At the ωB97X-D3(BJ) level, the abstraction saddle point of the gas-phase reaction Al(CH₃)₂Cl + CH₃ → Al(CH₃)₂ + CH₃Cl (doublet path) shows a magnitude of the imaginary vibrational frequency of 566 cm^-1, an aluminum–carbon interatomic distance for the additional bond joining the reactants of 3.80 Å, a Mayer bond order (MBO) of the additional Al–C bond linking the reactants of 0.17, a sum of Hirshfeld atomic charges Σq over the fragment from reactant 1 of -0.09 e and a fragment spin population of reactant 1 of 0.71.
At the r²SCAN+rVV10//rev-vdW-DF2 level, CH3CCH adsorbed on Al/Ir-terminated IrAl(110) (remark: the same calculation in rev-vdW-DF2 missed its lab check) shows an adsorption energy, with more negative values meaning stronger binding of -3.02 eV and a formation energy (reference species: CH₄(g), H₂(g)) of 2.29 eV.
At the transition-state theory on ωB97M-V//r²SCAN+rVV10 level, HfCl4 adsorbed on a full inhibitor layer of butylphosphonic acid (bound by BuPO3H2 + OH* → PC4H10O3* + H2O; 3.4 per nm²) on a-TiO₂ (4.1 OH/nm²) (1.46 nm² cell) (remark: not checked against measurements; one patch of a glass that a learned potential made; with estimated vibrations) shows an Arrhenius parameter Ea of molecular desorption at 250 °C of 1.86 eV, a log10 of the molecular desorption rate constant in s⁻¹ at 150 °C of -4.8, a log10 of the molecular desorption rate constant in s⁻¹ at 250 °C of -0.5 and a log10 of the molecular desorption rate constant in s⁻¹ at 350 °C of 2.3.
At the GGA-PBEsol level, interstitial B at the coincidence interface of NiAl(110) with Si-terminated 3C-SiC(111) (one solute atom per 1.16 nm², matched at 10:14 surface cells, rotated by 10.9°, SiC strained by 1.4% and -0.6%) (remark: not checked against measurements; an idealized interface, with no sites tried inside the SiC) shows a ΔE_seg for the preferred segregation site, vs an interstitial site in bulk NiAl (<0 = bound) of -2.88 eV.
According to RPBE-D3//r²SCAN+rVV10, TaCl5 adsorbed on amorphous HfO2 with 6.7 OH per nm² (coverage 0.84 per nm², intact) (remark: not checked against measurements; one small patch, and a learned potential made the glass; a bond of the surface opens) has an Ead (negative values indicate attraction to the surface) of -2.05 eV.
According to r²SCAN+rVV10, one molybdenum adatom on a 1×1 commensurate iridium overlayer two atomic layers thick on Ru(0001) (remark: the program warned about an electronic state; the added element's arrangement is assumed) has a shortest distance to an Ir atom at the transition state of the lowest-barrier hop of 2.28 Å, a vertical distance above the clean surface's outermost atom at the saddle of the minimum-barrier hop of 1.76 Å, a Bader charge at the transition state of the lowest-barrier hop of 0.83 e and an unsigned Hirshfeld spin moment of the adatom in the transition state for the easiest hop of 0.00 μB.
According to r2SCAN meta-GGA, In on Al's site in Al (space group Fm-3m) (remark: the same calculation in PBEsol missed its lab check) has a trace of the relaxation volume tensor of 9.7 Å³, a rate of change of formation energy with (111) in-plane biaxial tensile strain of -66 meV/% and a dE_f/dε (uniaxial stress ∥ [100], tensile ε > 0) of -19 meV/%.
According to CCSD(T)//ωB97X-D3(BJ), the dissociation of gaseous CuH into Cu and H atoms (remark: not checked against measurements) has a D_0 of 2.74 eV.
According to r2SCAN meta-GGA, an As dangling bond (backed by one Al, one Ga and one In) near the interface of Al2O3 on As-terminated In0.5Ga0.5As(001) (1.1 Å into the In0.5Ga0.5As from interface 1, the upper As-terminated (001) face of In0.5Ga0.5As against Al2O3, total charge -1, reaction: As-H + H in a bond of the channel → bare As + H2) (remark: one path at one site in one model; the bonds that change differ from those named; the H2 is bound to the site; not checked against measurements) has a forward activation energy of 1.22 eV.
According to r²SCAN+rVV10//rev-vdW-DF2, CH3CNHCH3 adsorbed on Rh(111) (remark: the same calculation in rev-vdW-DF2 missed its lab check; the slab's lower magnetic state isn't used) has a formation energy relative to CH₄(g), NH₃(g) and H₂(g) of 1.78 eV.
According to HSE06 hybrid DFT, V,N-codoped t-Hf₀.₅Zr₀.₅O₂ (P42/nmc) with 6.25% V on the cation sublattice and 3.12% N on the anion sublattice (stress-free, one quasi-random Hf15Zr15V2O62N2 cell) (remark: not checked against measurements; the tetragonal cell is distorted, and is tetragonal only on average; the cell is held, and may deform if free) has an average ion-clamped dielectric constant ε∞ of 4.73.
At the LAK on r²SCAN geometries level, an In atom (bonded to 6 O; 3.46 Å from the defect) at interstitial H (charge -1; as H on metal; nearest metals In at 1.7 Å, In at 2.2 Å, Zn at 2.3 Å, Zn at 3.4 Å and In at 3.5 Å) in a-InGaZnO (In:Ga:Zn = 10:1:1) (remark: such values missed their lab check, which had only other elements; a learned potential made the glass; usually not the lowest form at this charge; includes a lasting rearrangement of the glass) shows a ¹¹⁵In quadrupolar coupling constant C_Q of 185 MHz.
At the HSE06 ΔSCF on r²SCAN geometries level, a metal with a share of the trapped electrons at interstitial H (charge -1; with two electrons trapped on metals) in a-InGaZnO (In:Ga:Zn = 3:2:1) (remark: not checked against measurements; a learned potential made the glass; some sites may ionize in a larger cell; most sites include a lasting rearrangement of the glass; most sites are probably less stable than at charge +1) shows a dispersion (1 s.d.) of indium 3d core-level shifts among the 15 such sites occupied by indium of 0.27 eV.
At the harmonic transition-state theory on optB88-vdW//rev-vdW-DF2 level, the reaction of adsorbed Ta(CH₃O)₂(NH) with adsorbed H to form adsorbed Ta(CH₃O)(NH) and CH₃OH on the N-terminated (101̄1) surface of ε-TaN (remark: the same calculation in rev-vdW-DF2 missed its lab check on barriers; the saddle is only one stage's, and another may be higher; DFT didn't follow the whole path) shows a log10 of the site-normalized forward rate constant in s⁻¹ at unit coverages, 200 °C of -18.9, a log10 of the site-normalized forward rate constant in s⁻¹ at unit coverages, 300 °C of -13.1, a log10 of the site-normalized forward rate constant in s⁻¹ at unit coverages, 400 °C of -9.1 and a log10 of the reverse rate constant in s⁻¹ at 300 °C, per site at unit coverages of 4.1.
At the GGA-PBEsol level, t-phase (P42/nmc) ZrO₂ containing 6.25 at.% La on a cation basis and compensating V_O on 1.56% of the O sites, with La successively filling adjacent cation planes parallel to (001) of the polar phase (stress-free, Zr30La2O63 cell) (remark: not checked against measurements) shows a computed band gap (counting any defect levels) of 3.9 eV.
At the harmonic transition-state theory on rev-vdW-DF2 level, the loss of one H atom from adsorbed BH₃ to the Mo(110) surface, leaving BH₂* and H*, at a fluorine precoverage of 7.1 atoms per nm² (1.12 nm² cell) (remark: this method missed its lab check on clean surfaces' barriers; the layer rearranges into a higher form than its reference, and a lower one may exist; any barrier to entering the layer is left out) shows a decadic logarithm of the reactive sticking coefficient at 300 °C in the absence of blocking by the layer of 0.0.
At the ωB97X-D3(BJ) level, gaseous Cu(NEtMe)⁺ (doublet, cation of: (ethylmethylamido)copper) shows a q_Hirshfeld(Cu) of 0.63 e, a Hirshfeld partial charge on the ethylmethylamino group of 0.37 e, a Hirshfeld ρs(Cu) of 0.07 and an ethylmethylamido Hirshfeld spin population of 0.93.
At the scalar-relativistic r²SCAN level, the selenium–bromine neutral-atom pair in isolation (lowest electronic state found, classical scattering by the repulsive part of the potential, Se striking Br at rest, by laboratory energy) (remark: not checked against measurements) shows a stopping cross section due to elastic nuclear collisions at 199 eV of 433 eV Å², a stopping cross section due to elastic nuclear collisions at 596 eV of 790 eV Å², a stopping cross section due to elastic nuclear collisions at 1988 eV of 1420 eV Å² and a stopping cross section due to elastic nuclear collisions at 5965 eV of 2240 eV Å².
According to r2SCAN meta-GGA, an O atom (neighbours Zn at 1.99 Å (which has 4 O), In at 2.07 Å (4 O), In at 2.10 Å (6 O), Zn at 2.47 Å (4 O); 2.62 Å from the defect) at interstitial H (charge -1; as H on metal; nearest metals Zn at 1.7 Å, In at 2.0 Å, Zn at 2.4 Å, Ga at 3.2 Å and In at 3.2 Å) in a-InGaZnO (In:Ga:Zn = 4:2:3) (remark: such values missed their lab check; a learned potential made the glass; usually not the lowest form at this charge) has a ¹⁷O quadrupolar coupling constant C_Q of 5.08 MHz and an electric field gradient asymmetry parameter of 0.20.
At the HSE06 hybrid DFT level, interstitial Ti in C (space group Fd-3m) (remark: a lower state may be missing; this method missed its lab check) shows a maximum stable charge state, q_max of 2 e and a lowest thermodynamically stable charge state of -2 e.
In experiments on PdAl (Pm-3m), a = 3.043 Å (CsCl type, high-temperature modification, X-ray diffraction). According to r2SCAN meta-GGA, B2 PdAl (space group Pm-3m) has a lattice constant a of 3.052 Å.
At the r²SCAN+rVV10 level, HfO₂:Ba (3.12 cat%) in the monoclinic P21/c phase with compensating V_O on 1.56% of sites (clamped to the polar phase's (111) plane at +1% biaxial strain, in its own lowest orientation, one quasi-random Hf31BaO63 cell) (remark: not checked against measurements) shows a min(apc, bpc, cpc) of 4.924 Å, a pseudocubic lattice parameter bpc, with apc ≤ bpc ≤ cpc of 5.091 Å and a largest of the three pseudocubic cell lengths of 5.288 Å.
At the B2GP-PLYP-D3(BJ)//ωB97X-D3(BJ) level, gaseous BCl2(NMe2) (name: dichloro(dimethylamino)borane) (remark: not checked against measurements) shows an adiabatic IE of 9.12 eV.
At the r²SCAN + Landauer transport level, W substituting for Ti at the (113) twin boundary in C54 TiSi2 (2.79 solute atoms per nm², with a the shortest axis and c the longest) (remark: this method missed its lab check on pure metals' clean boundaries; the solute hardly binds there; the solute's site lies off the boundary plane; may not be converged) shows a RA_doped − RA_clean of 0.38 fΩ m², a specific resistance (resistance × area) of 2.05 fΩ m², a mean electron reflectance of 55.1 % and a Landauer–Büttiker conductance per unit area of 0.2692 ×10¹⁵ S/m².
According to r2SCAN meta-GGA, an O atom (bonded to 1 In and 2 Zn; 3.31 Å from the defect) at an O vacancy (charge +2; the missing O was bonded to 1 In and 2 Zn; nearest metals In at 2.3 Å, Zn at 2.5 Å, Zn at 2.8 Å, Ga at 3.2 Å and Ga at 3.4 Å) in low-density non-crystalline InGaZnO₄ (mass density 4.75 g/cm³) (remark: not checked against measurements; a learned potential made the glass; without the cell's charged background, about 0.2 eV higher per unit of positive charge; with the core hole its sign may differ) has an initial-state oxygen 1s core-electron binding energy minus its mean value in the film without defects of -0.35 eV and an initial-state oxygen 1s core-electron binding energy minus that of the same atom without the defect of 0.40 eV.
At the detailed balance with unit sticking on rev-vdW-DF2 level, surface-bound CH₂CCH₂ on silicon-terminated NiSi₂(111) (remark: this method missed its lab check on binding energies) shows a log10(kd/s⁻¹) for desorption at 200 °C of -2.7, a log10(kd/s⁻¹) for desorption at 300 °C of 0.9 and a log10(kd/s⁻¹) for desorption at 400 °C of 3.5.
At the transition-state theory on optB88-vdW//r²SCAN+rVV10 level, tetrakis(dimethylamido)titanium adsorbed on a full inhibitor layer of acetic acid (bound by AcOH + OH* → C2H3O2* + H2O; 3.4 per nm²), less one molecule per cell, on a-SiO₂ (4.1 OH/nm²) (1.45 nm² cell, gas at 10 Pa) (remark: not checked against measurements; one patch of a glass that a learned potential made; the slab has a lower form; with estimated vibrations) shows a log10(θ) at adsorption-desorption equilibrium for the intact molecule, 250 °C, reactions ignored of -5.3.
At the HSE06 hybrid DFT level, an O vacancy (charge +1; the missing O was bonded to 2 In and 1 Ga; nearest metals Ga at 1.8 Å, In at 2.5 Å, In at 2.6 Å, Ga at 2.9 Å and In at 3.6 Å) in amorphous In-Ga oxide (In:Ga = 3:1) (remark: not checked against measurements; a learned potential made the glass; it may ionize in a larger cell) shows an E(q) − [E(q+1) + E(q−1)]/2 (positive means charge state q is never stable) of 0.21 eV.
According to r²SCAN+rVV10, the band of the Al-O stretch of OH bonded to two Al and Hf (mixed with the motion of the slab's own bonds; Hf-O stretch of OH bonded to Hf; one mode per cell) at the reacting site after the step O-HfCl3* + H2O → O-HfCl2(OH)* + HCl (earlier: HfCl4 binds at O-H and loses Cl as HCl) on hydroxylated α-Al₂O₃(0001) surface with 15.3 bridging OH groups per nm² (1.4 nm² cell) (remark: the product may have lower forms; less sure, as it couples to atoms that were held) has a contribution of the assigned motion to the band of 21 %.
According to RPBE//r²SCAN+rVV10, the reaction Al* + 3 F* + H2(g) → Al vacancy + AlHF2(g) + HF(g) at a top Al atom (originally bonded to 4 F and 2 O) on amorphous AlOF (in a rebuilt form of the surface, 1.39 nm² cell) (remark: r2SCAN+rVV10 missed its lab check on which materials etch; one site of one small amorphous model) has an overall reaction energy per atom removed of 4.47 eV.
At the HSE06-D3(BJ)//r²SCAN+rVV10 level, the etch step (*Ge)(*GeF)(*Si)SiF + H(g) → (*Ge)(*Si)SiHF + *GeF• (H• breaking the Si-Ge dimer bond, from the Si side) on Si0.5Ge0.5(100)-(2×1), with one F on each dimer atom (at a site where one Si atom starts bonded to F at 1.59, Si at 2.36, Ge at 2.39, Ge at 2.47 Å, 1.22 nm² cell) (remark: not checked against measurements; one random arrangement of the alloy) shows a reaction energy relative to the separated reactants of -1.78 eV.
At the r²SCAN+rVV10 level, wurtzite-type AlN containing O at 6.25% of anion sites and charge-balancing cation vacancies at 2.08% of cation sites ((0001) film at +3% biaxial strain, Al47N45O3 cell) shows a cell volume normalized per cation site of 21.54 Å³, a c/a ratio of 1.522, a ū (cell-averaged internal parameter) of 0.3917 and a (σxx + σyy)/2 with z along the plane normal, tensile positive of 12.2 GPa.